Calculated properties

[r2SCAN+U] Ni₉O₁₀ (C2/m): total magnetic moment per atom = 0.00 Bohr magnetons per atom
[r2SCAN] DyPdIn (P-62m): shear modulus G = 27 GPa, elastic modulus = 73 GPa
[r2SCAN] (30-31) SrNi₃In₂ surface (P6/mmm): non-dissociative CO adsorption energy with the r2SCAN functional = -2.28 eV
[r2SCAN+rVV10] TaS3 (P-1): total magnetic moment per atom = 0.00 Bohr magnetons per atom
[r2SCAN+rVV10] Li₂SiTeO₆ (R3), neutral V_O: total magnetic moment difference (cell with one vacancy minus perfect cell) = 0.00 μ_B
[r2SCAN] (100) Na₇Be₈MnSiO₄(AsO₄)₇ surface (P1): surface formation energy = 0.75 J/m^2
[r2SCAN] (100) Ag₃PbZn₂O₆ surface (C2/m): surface formation energy = 0.63 J/m^2
[r2SCAN] Pt₄InGe₃ (Cmc2₁): shear modulus G = 55 GPa, elastic modulus = 147 GPa
[r2SCAN+rVV10] LiInZr₂S₆ (I4₁/amd): atomic volume = 22.3 Å^3/atom
[r2SCAN] HfTi₄C₄N (R-3m): computed bandgap energy = 0.00 eV
[r2SCAN] Li₂BeSiSe₄ (I-4): bulk modulus = 44 GPa
[r2SCAN] (100) W₂Si surface (P4₂/mnm): surface formation energy = 2.28 J/m^2